Simulation summary

| Compound | Space group | Functional | Result |
|---|---|---|---|
| γ-Co2SiO4 | - | r2SCAN+U | depth of the opposite-spin VBM below the overall VBM 0.12 eV; CBM offset between the two spin channels 0.94 eV |
| CuPSe4 | C2/c | r2SCAN+rVV10 | elastic constant C11 88.8 GPa; elastic constant C12 9.6 GPa; elastic constant C13 20.6 GPa; elastic constant C22 14.2 GPa; elastic constant C23 9.1 GPa; elastic constant C33 20.2 GPa |
| Mo2Rh3Pt3 | P-6m2 | DFT-r2SCAN | ωp 3.56 eV; RMS Fermi velocity 2.39 ×10⁵ m/s; ρ0λ product 11.2 ×10⁻¹⁶ Ω m²; minimum plasma frequency 3.24 eV; maximum plasma frequency 3.71 eV; resistivity–mean free path product along the best axis 11.0 ×10⁻¹⁶ Ω m² |
| Pt3In2Ge | Cmcm | DFT-r2SCAN | imaginary part of the interband dielectric function at 3 eV 9.9; imaginary part of the interband dielectric function at 5 eV 8.6 |
| BiSbTe3 | P2/m | r2SCAN+rVV10 | band gap pressure coefficient -132 meV/GPa; theoretical change in band gap per unit volumetric strain 3.72 eV; theoretical dE_g^dir/d ln V 3.72 eV; bulk modulus under hydrostatic loading 28.2 GPa |
| CaAg(CO3)2 | C2/c | DFT-r2SCAN | enthalpy of formation -1.64 eV/atom |
| LiNbBr6 | R-3 | r2SCAN+rVV10 | theoretical band gap 1.49 eV |
| YAg3P2S8 | C2/c | DFT-r2SCAN | energy offset between the first and second valence bands 0.00 eV |